Computed values

[r2SCAN on r2SCAN+rVV10 geometries] a free-standing (110) film of 6 cation layers cut from rutile (P42/mnm) SnO2, 2×1 cell, bare, doped with 1 Ti for Sn per 43 Å² cell, dopants in the outermost cation layer (remark: not checked against measurements): solution energy (taking up rutile TiO2 and giving off rutile SnO2) = -0.275 eV per Ti, vacuum-level offset of the doped film minus that of the undoped film (dopant-side face relative to the opposite face) = -0.60 eV
[one-shot HSE06 on r2SCAN+rVV10 orbitals and geometries] a free-standing (001) film of 6 cation layers cut from antipolar orthorhombic (Pbca) Hf0.5Zr0.5O2, indexed on a 10.0 × 5.2 × 5.1 Å cell, Hf and Zr in alternate planes, bare, doped with 1 Ti for Hf per 53 Å² cell, dopants in the outermost cation layer (remark: not checked against measurements): dissolution energy of rutile TiO2 with displaced host cations forming monoclinic HfO2 = -0.581 eV per Ti
[PBEsol on r2SCAN+rVV10 geometries] vacuum-separated ZrO2 (-111) slab containing 6 cation layers and constructed from the monoclinic structure (space group P21/c), with 2 H2O taken up on each face, doped with 1 Ti for Zr per 44 Å² cell, dopants in the second cation layer (remark: not checked against measurements): dissolution energy of rutile TiO2 with displaced host cations forming monoclinic ZrO2 = 0.336 eV per Ti